First-principles data

At the r2SCAN level, RhPd8Pt2 in C2/m shows a theoretical E<sub>gap</sub> of 0.00 eV.
At the HSE06 level, CaMg<sub>14</sub>MnO<sub>16</sub> in Pmmm shows a theoretical E<sub>gap</sub> of 3.60 eV.
At the r2SCAN+rVV10 level, Sn<sub>4</sub>Bi<sub>2</sub>Sb in R-3m shows a cell volume per atom of 30.2 Å^3/atom.
According to r2SCAN, La4Rh7As6 in Im-3m has a N(E<sub>F</sub>) of 0.56 per eV per atom.